Calculated properties

ordered GaSb₀.₅As₀.₅ in Cm, #8 by LAK (remark: doubtful: it includes the strain energy of another functional's geometry) → GaSb–GaAs mixing energy (R3̄m endmembers as reference) 14.04 meV per atom
Ga₃Sb₂As in P1̄, #2 by DFT-HSE06 → GaSb–GaAs mixing energy (R3̄m endmembers as reference) 9.351 meV per atom